Relaxed structures from a DFT study of iPrOH adsorbed on fluorinated bixbyite In2O3(111), with 3.4 bridging F per nm²

They can include metastable forms and reference structures, such as a clean host or a free molecule. Learned potentials proposed many of the starting structures, and made any amorphous part.

A slab (C3F12H8In48O67), relaxed in r2SCAN+rVV10 with the first 43 atoms held:
138
Lattice="14.3236 0 0 -7.1618 12.4046 0 0 0 30" pbc="T T F"
F 4.151 0.143 5.001
F 12.12 3.526 5
F 5.206 8.733 5
F -0.077 6.39 5.285
F 1.662 9.144 5.285
F -1.592 9.274 5.285
O 3.451 6.006 5.653
O -3.689 6.41 5.653
O 0.231 12.391 5.653
O 8.844 3.03 5.839
O 5.36 3.228 5.839
O 7.274 6.145 5.839
O 10.521 0.148 5.889
O 2.026 3.216 5.889
O 8.93 9.039 5.889
In -1.907 5.341 6.19
In 3.485 8.084 6.189
In -1.586 11.382 6.19
In 3.672 1.929 6.34
In 7.034 1.99 6.258
In 10.812 2.217 6.339
In 9.079 5.097 6.258
In 5.365 5.315 6.258
In 6.994 8.256 6.339
In -0.003 8.269 6.433
In 1.715 5.209 6.535
In -3.512 8.311 6.535
In 1.789 11.287 6.535
In 0.351 2.24 6.654
In -5.401 10.977 6.654
In 5.042 11.591 6.654
O 1.878 0.639 6.799
O 12.827 1.309 6.797
O 6.772 10.455 6.797
O -0.246 4.362 7.107
O 3.502 10.012 7.106
O -3.265 10.432 7.107
O 5.278 0.785 7.202
O 11.001 4.179 7.202
O 5.2 7.438 7.201
O -1.668 7.31 7.318
O 1.661 7.307 7.317
O -0.001 10.191 7.318
O 7.309 2.24 8.332
O 5.452 4.936 8.323
O 8.71 5.203 8.325
O 10.552 1.843 8.535
O 3.48 2.337 8.537
O 7.447 8.22 8.532
O 1.929 4.87 8.712
O -3.909 8.29 8.706
O 1.97 11.645 8.706
O 0.296 2.028 8.838
O -5.561 11.134 8.833
O 5.261 11.65 8.834
In 2.058 0.864 9.146
In 12.542 1.352 9.149
In 5.419 1.283 9.209
In 10.49 4.047 9.204
In 5.576 7.066 9.199
In 6.879 10.185 9.152
In -0.004 4.151 9.334
In -3.579 10.327 9.311
In 3.573 10.336 9.31
In 7.157 4.129 9.368
In 8.757 1.201 9.464
In 3.822 4.214 9.46
In 1.774 6.914 9.48
In 8.898 6.98 9.453
In -2.06 7.388 9.478
In 0.274 10.484 9.47
O -0.309 6.244 9.822
O 1.896 9.028 9.777
O -1.603 9.529 9.792
O -1.928 3.391 9.92
O 5.183 9.04 9.931
O -3.262 12.367 9.928
O 6.874 0.039 10.13
O 10.82 5.935 10.105
O 3.783 6.414 10.097
O 5.588 3.042 10.382
O 8.884 3.324 10.382
O 6.994 6.028 10.376
O 1.661 0.954 11.288
O 12.65 0.961 11.3
O 7.163 10.482 11.297
O 9.118 0.842 11.465
O 3.312 4.087 11.471
O 9.011 7.482 11.456
O -3.89 10.211 11.518
O 3.622 10.659 11.517
O 0.242 3.933 11.561
O 1.545 6.943 11.75
O -1.897 7.626 11.834
O 0.381 10.196 11.83
In 2.11 9.06 11.963
In -1.761 9.683 11.975
In -1.734 3.058 12.08
In -0.365 6.062 12.066
In 5.362 9.407 12.097
In -3.66 12.337 12.093
In 7.156 12.403 12.167
In 7.331 0.001 12.322
In 3.545 6.069 12.268
In 10.612 6.331 12.296
In 10.832 0.175 12.445
In 1.891 2.892 12.416
In 8.736 9.298 12.441
In 8.952 2.95 12.462
In 5.235 3.159 12.46
In 7.273 6.287 12.454
O -2.108 5.027 12.695
O 3.804 8.132 12.757
O -1.776 11.616 12.755
O 7.046 2.107 12.878
O 8.933 5.045 12.879
O 5.463 5.232 12.869
O 3.665 1.832 12.996
O 10.88 2.24 13.022
O 6.915 8.307 13.009
F -5.562 11.408 13.328
F 5.495 11.507 13.329
F 0.087 1.856 13.351
F 1.944 11.92 13.649
F 2.265 4.689 13.74
F -4.176 8.131 13.652
H 1.076 5.638 14.199
O 0.276 6.226 14.205
H -2.07 7.303 14.693
H -1.17 5.009 15.056
C -0.576 5.881 15.343
C -1.486 7.061 15.583
H -0.903 7.939 15.868
H 0.981 4.723 16.297
H -2.19 6.837 16.385
C 0.313 5.556 16.523
H 0.917 6.424 16.798
H -0.299 5.275 17.381

A slab (C3F12H8In48O67), relaxed in r2SCAN+rVV10 with the first 43 atoms held:
138
Lattice="14.3236 0 0 -7.1618 12.4046 0 0 0 30" pbc="T T F"
F 4.151 0.143 5.001
F 12.12 3.526 5
F 5.206 8.733 5
F -0.077 6.39 5.285
F 1.662 9.144 5.285
F -1.592 9.274 5.285
O 3.451 6.006 5.653
O -3.689 6.41 5.653
O 0.231 12.391 5.653
O 8.844 3.03 5.839
O 5.36 3.228 5.839
O 7.274 6.145 5.839
O 10.521 0.148 5.889
O 2.026 3.216 5.889
O 8.93 9.039 5.889
In -1.907 5.341 6.19
In 3.485 8.084 6.189
In -1.586 11.382 6.19
In 3.672 1.929 6.34
In 7.034 1.99 6.258
In 10.812 2.217 6.339
In 9.079 5.097 6.258
In 5.365 5.315 6.258
In 6.994 8.256 6.339
In -0.003 8.269 6.433
In 1.715 5.209 6.535
In -3.512 8.311 6.535
In 1.789 11.287 6.535
In 0.351 2.24 6.654
In -5.401 10.977 6.654
In 5.042 11.591 6.654
O 1.878 0.639 6.799
O 12.827 1.309 6.797
O 6.772 10.455 6.797
O -0.246 4.362 7.107
O 3.502 10.012 7.106
O -3.265 10.432 7.107
O 5.278 0.785 7.202
O 11.001 4.179 7.202
O 5.2 7.438 7.201
O -1.668 7.31 7.318
O 1.661 7.307 7.317
O -0.001 10.191 7.318
O 7.31 2.257 8.324
O 5.444 4.951 8.332
O 8.708 5.211 8.323
O 10.554 1.842 8.533
O 3.478 2.341 8.536
O 7.443 8.219 8.537
O 1.935 4.873 8.706
O -3.912 8.295 8.713
O 1.969 11.642 8.706
O 0.293 2.02 8.835
O -5.557 11.131 8.838
O 5.258 11.65 8.833
In 2.058 0.863 9.149
In 6.877 10.186 9.145
In 5.418 1.293 9.204
In 12.539 1.351 9.153
In 10.49 4.039 9.2
In 5.559 7.066 9.209
In -0.001 4.139 9.311
In -3.568 10.329 9.334
In 3.567 10.337 9.31
In 7.156 4.139 9.368
In 8.754 1.205 9.453
In 3.82 4.217 9.464
In 1.777 6.922 9.469
In 8.896 6.984 9.461
In -2.065 7.408 9.481
In 0.263 10.492 9.478
O -0.295 6.246 9.778
O 1.888 9.025 9.792
O -1.603 9.547 9.823
O -1.927 3.392 9.931
O 5.176 9.042 9.928
O -3.264 12.375 9.92
O 6.889 0.063 10.105
O 10.822 5.918 10.098
O 3.755 6.429 10.13
O 5.595 3.045 10.382
O 8.882 3.33 10.376
O 6.998 6.041 10.381
O 1.665 0.965 11.301
O 12.655 0.957 11.298
O 7.154 10.486 11.288
O 9.133 0.856 11.456
O 0.254 3.936 11.517
O 3.329 4.084 11.465
O 9.041 7.49 11.471
O 3.622 10.664 11.517
O -3.88 10.226 11.562
O 1.474 6.973 11.83
O -1.925 7.592 11.751
O 0.387 10.231 11.834
In -0.374 6.044 11.964
In 2.101 9.085 11.975
In -1.699 3.053 12.098
In 5.349 9.402 12.092
In -1.732 9.687 12.066
In -3.649 12.375 12.079
In -0.001 0.002 12.167
In 7.336 0.045 12.297
In 3.493 6.053 12.322
In 10.641 6.296 12.269
In 10.842 0.186 12.441
In 1.895 2.933 12.445
In 8.717 9.317 12.415
In 8.966 2.96 12.455
In 5.237 3.173 12.462
In 7.276 6.288 12.46
O -1.758 11.714 12.695
O -2.025 5.04 12.758
O 3.782 8.131 12.754
O 7.061 2.143 12.88
O 8.957 5.054 12.869
O 5.46 5.246 12.878
O 3.658 1.859 13.022
O 10.895 2.259 13.009
O 6.912 8.311 12.996
F 0.053 1.889 13.329
F 5.495 11.513 13.328
F -5.604 11.397 13.353
F 2.186 4.757 13.649
F -4.24 8.091 13.741
F 1.964 11.952 13.652
H -2.829 8.65 14.196
O -1.921 9.054 14.205
H 0.18 10.55 14.712
H -2.263 10.921 15.038
C -1.808 9.972 15.339
C -0.334 10.171 15.597
H 0.131 9.229 15.894
H -3.603 9.211 16.273
H -0.187 10.898 16.397
C -2.55 9.373 16.513
H -2.106 8.418 16.801
H -2.499 10.05 17.367

A slab (C3F12H8In48O67), relaxed in r2SCAN+rVV10 with the first 43 atoms held:
138
Lattice="14.3236 0 0 -7.1618 12.4046 0 0 0 30" pbc="T T F"
F 4.151 0.143 5.001
F 12.12 3.526 5
F 5.206 8.733 5
F -0.077 6.39 5.285
F 1.662 9.144 5.285
F -1.592 9.274 5.285
O 3.451 6.006 5.653
O -3.689 6.41 5.653
O 0.231 12.391 5.653
O 8.844 3.03 5.839
O 5.36 3.228 5.839
O 7.274 6.145 5.839
O 10.521 0.148 5.889
O 2.026 3.216 5.889
O 8.93 9.039 5.889
In -1.907 5.341 6.19
In 3.485 8.084 6.189
In -1.586 11.382 6.19
In 3.672 1.929 6.34
In 7.034 1.99 6.258
In 10.812 2.217 6.339
In 9.079 5.097 6.258
In 5.365 5.315 6.258
In 6.994 8.256 6.339
In -0.003 8.269 6.433
In 1.715 5.209 6.535
In -3.512 8.311 6.535
In 1.789 11.287 6.535
In 0.351 2.24 6.654
In -5.401 10.977 6.654
In 5.042 11.591 6.654
O 1.878 0.639 6.799
O 12.827 1.309 6.797
O 6.772 10.455 6.797
O -0.246 4.362 7.107
O 3.502 10.012 7.106
O -3.265 10.432 7.107
O 5.278 0.785 7.202
O 11.001 4.179 7.202
O 5.2 7.438 7.201
O -1.668 7.31 7.318
O 1.661 7.307 7.317
O -0.001 10.191 7.318
O 7.31 2.24 8.332
O 5.452 4.936 8.323
O 8.71 5.202 8.324
O 10.553 1.843 8.536
O 3.48 2.337 8.537
O 7.447 8.221 8.531
O 1.928 4.87 8.713
O -3.909 8.291 8.706
O 1.97 11.646 8.706
O 0.296 2.03 8.839
O -5.561 11.135 8.833
O 5.261 11.651 8.835
In 2.059 0.864 9.146
In 12.543 1.353 9.149
In 5.42 1.282 9.209
In 10.491 4.048 9.204
In 5.575 7.066 9.199
In 6.879 10.186 9.152
In -0.005 4.153 9.336
In -3.579 10.328 9.311
In 3.573 10.336 9.311
In 7.157 4.129 9.368
In 8.898 6.981 9.449
In 8.758 1.202 9.465
In 3.822 4.214 9.459
In 1.771 6.913 9.481
In -2.059 7.389 9.478
In 0.274 10.485 9.47
O -0.311 6.243 9.826
O 1.895 9.028 9.777
O -1.603 9.53 9.792
O -1.927 3.392 9.922
O 5.182 9.041 9.931
O -3.261 12.368 9.929
O 6.875 0.04 10.131
O 10.818 5.938 10.102
O 3.782 6.414 10.096
O 5.588 3.041 10.381
O 8.885 3.325 10.382
O 6.994 6.029 10.375
O 1.662 0.955 11.288
O 12.651 0.963 11.302
O 7.162 10.483 11.298
O 9.12 0.844 11.466
O 3.312 4.084 11.468
O 9.008 7.487 11.452
O -3.89 10.212 11.518
O 3.621 10.659 11.517
O 0.242 3.936 11.569
O 1.542 6.941 11.747
O -1.897 7.628 11.834
O 0.381 10.196 11.832
In 2.109 9.058 11.963
In -1.762 9.685 11.975
In -1.733 3.06 12.081
In -0.367 6.066 12.076
In 5.361 9.408 12.097
In -3.66 12.339 12.093
In 14.319 0 12.168
In 7.332 0.002 12.323
In 3.548 6.068 12.266
In 10.609 6.338 12.29
In 10.833 0.177 12.447
In 1.893 2.893 12.416
In 8.735 9.3 12.441
In 8.954 2.952 12.462
In 5.236 3.159 12.46
In 7.272 6.288 12.453
O -2.113 5.032 12.688
O 3.803 8.131 12.756
O -1.775 11.618 12.755
O 7.047 2.108 12.878
O 8.933 5.048 12.877
O 5.465 5.231 12.867
O 3.665 1.833 12.998
O 10.882 2.243 13.025
O 6.913 8.308 13.008
F -5.562 11.409 13.329
F 5.495 11.509 13.33
F 0.095 1.852 13.355
F 2.294 4.707 13.739
F -4.182 8.131 13.651
F 1.945 11.923 13.651
H 1.137 5.679 14.184
O 0.335 6.267 14.206
H -2.233 6.841 14.766
H -1.551 4.395 14.96
H -1.131 8.099 15.359
C -0.344 6.096 15.485
C -1.486 7.081 15.525
H 0.072 3.976 15.564
C -0.774 4.656 15.681
H 0.4 6.366 16.242
H -1.98 7.047 16.496
H -1.175 4.521 16.687

A slab (C3F12H8In48O67), relaxed in r2SCAN+rVV10 with the first 43 atoms held:
138
Lattice="14.3236 0 0 -7.1618 12.4046 0 0 0 30" pbc="T T F"
F 4.151 0.143 5.001
F 12.12 3.526 5
F 5.206 8.733 5
F -0.077 6.39 5.285
F 1.662 9.144 5.285
F -1.592 9.274 5.285
O 3.451 6.006 5.653
O -3.689 6.41 5.653
O 0.231 12.391 5.653
O 8.844 3.03 5.839
O 5.36 3.228 5.839
O 7.274 6.145 5.839
O 10.521 0.148 5.889
O 2.026 3.216 5.889
O 8.93 9.039 5.889
In -1.907 5.341 6.19
In 3.485 8.084 6.189
In -1.586 11.382 6.19
In 3.672 1.929 6.34
In 7.034 1.99 6.258
In 10.812 2.217 6.339
In 9.079 5.097 6.258
In 5.365 5.315 6.258
In 6.994 8.256 6.339
In -0.003 8.269 6.433
In 1.715 5.209 6.535
In -3.512 8.311 6.535
In 1.789 11.287 6.535
In 0.351 2.24 6.654
In -5.401 10.977 6.654
In 5.042 11.591 6.654
O 1.878 0.639 6.799
O 12.827 1.309 6.797
O 6.772 10.455 6.797
O -0.246 4.362 7.107
O 3.502 10.012 7.106
O -3.265 10.432 7.107
O 5.278 0.785 7.202
O 11.001 4.179 7.202
O 5.2 7.438 7.201
O -1.668 7.31 7.318
O 1.661 7.307 7.317
O -0.001 10.191 7.318
O 7.309 2.257 8.324
O 5.445 4.95 8.332
O 8.709 5.212 8.324
O 10.554 1.842 8.532
O 3.478 2.34 8.537
O 7.443 8.219 8.536
O 1.936 4.872 8.706
O -3.911 8.297 8.714
O 1.971 11.642 8.705
O 0.294 2.019 8.835
O -5.557 11.13 8.839
O 5.259 11.65 8.832
In 6.877 10.186 9.145
In 2.058 0.863 9.151
In 5.418 1.289 9.206
In 12.539 1.351 9.152
In 10.491 4.041 9.2
In 5.562 7.065 9.207
In -0.001 4.139 9.309
In -3.569 10.33 9.337
In 3.569 10.338 9.307
In 7.157 4.137 9.368
In 8.755 1.204 9.451
In 3.822 4.215 9.464
In 1.779 6.921 9.468
In 8.897 6.985 9.459
In -2.063 7.413 9.483
In 0.261 10.491 9.477
O -0.297 6.245 9.774
O 1.888 9.027 9.786
O -1.605 9.55 9.827
O -1.928 3.393 9.932
O 5.176 9.041 9.928
O -3.267 12.373 9.924
O 6.894 0.063 10.101
O 10.825 5.921 10.1
O 3.759 6.427 10.126
O 5.595 3.043 10.383
O 8.883 3.328 10.375
O 7 6.04 10.381
O 1.665 0.965 11.304
O 12.654 0.957 11.297
O 7.152 10.485 11.287
O 9.134 0.855 11.456
O 0.254 3.936 11.515
O 3.328 4.085 11.466
O 9.039 7.495 11.466
O 3.624 10.665 11.514
O -3.881 10.221 11.575
O 1.482 6.97 11.813
O -1.915 7.598 11.76
O 0.388 10.222 11.844
In -0.37 6.041 11.958
In 2.108 9.085 11.963
In -1.7 3.054 12.098
In 5.351 9.402 12.091
In -1.738 9.694 12.075
In -3.65 12.375 12.091
In 14.321 0.002 12.168
In 7.34 0.046 12.298
In 3.497 6.053 12.316
In 10.64 6.298 12.269
In 10.844 0.187 12.442
In 1.893 2.935 12.446
In 8.713 9.316 12.418
In 8.967 2.96 12.453
In 5.238 3.171 12.463
In 7.278 6.287 12.459
O -1.751 11.726 12.668
O -2.022 5.042 12.763
O 3.783 8.131 12.757
O 7.064 2.145 12.88
O 8.957 5.053 12.866
O 5.46 5.246 12.877
O 3.655 1.865 13.027
O 10.895 2.26 13.011
O 6.913 8.311 13
F 0.048 1.893 13.329
F 5.493 11.513 13.329
F -5.615 11.393 13.352
F 2.17 4.77 13.646
F -4.24 8.011 13.746
F 1.969 11.949 13.653
H 0.194 7.707 14.082
H -2.901 8.661 14.242
O -2.093 9.238 14.245
H 0.397 10.175 14.564
H -1.173 6.763 14.751
C -0.458 7.565 14.955
C -1.161 8.869 15.289
C -0.202 10.023 15.467
H -0.742 10.946 15.675
H 0.182 7.245 15.779
H -1.759 8.737 16.197
H 0.485 9.822 16.29
